First-principles data

Within DD-r²SCANH with spin-orbit coupling, tetragonal Ag1 Cu1 Hg1 S4 Si1 [I-4, tetragonal] is found to have a calculated band gap of 1.42 eV.
Within r2SCAN, rhombohedral Mg3 O8 Ta2 [R-3m, rhombohedral] is found to have a density of 6.01 g/cm³, an energy above competing phases of 113 meV/atom and a cohesive energy of 6.36 eV/atom.
Antimony substituting for tellurium in tetragonal Ag1 Al1 Cd2 Te4 [I-42m, tetragonal] was studied in r²SCAN+rVV10, against HSE06's band edges, where its defect's acceptor level, above the valence-band top equals 0.69 eV and its defect's deepest level, from the nearer band edge equals 0.69 eV.
Nb4NiSi [P4/mcc] was studied in r2SCAN, where its density equals 7.96 g/cm³, its energy above competing phases equals 50 meV/atom, its cohesive energy equals 6.24 eV/atom and its states at Fermi level equals 0.85 per eV per atom.
Within r2SCAN, the (221) surface of TaMn3 [Fm-3m] is found to have a work function of 3.89 eV.
chalcopyrite MgSnSb2 was studied in HSE06 with spin-orbit coupling, where its excess of the least direct gap over the band gap by HSE06 with spin-orbit coupling equals 0.00 eV and its narrowing of HSE06's band gap by spin-orbit coupling equals 0.22 eV.
AgRuF7 [P21/c] was studied in r²SCAN+rVV10, where its magnetic moment equals 0.00 μB/atom.
orthorhombic O4 Sn1 Zr1 [Cmmm, orthorhombic] (gap: HSE06, wavelength: 589, thickness: 500) was studied in r²SCAN with independent particles and HSE06's gap, at long wavelengths, where its long-wave refractive index by independent particles equals 1.99 and its long-wave birefringence by independent particles equals 0.116.